First-principles data

DFT-HSE06 gives BaZnS2 [P3121] a calculated minimum direct band gap of 3.86 eV and a calculated fundamental gap including spin–orbit effects of 3.86 eV.